a Mg adatom on Hf(0001) was studied in GGA-PBEsol, where its closest Hf separation at the energetically most favourable adsorption site equals 3.00 Å, its adatom height at the lowest-energy site, relative to the outermost atom of the clean surface equals 2.37 Å and its adatom local spin magnetic moment, magnitude, by Hirshfeld analysis at the energetically most favorable site equals 0.00 Bohr magnetons.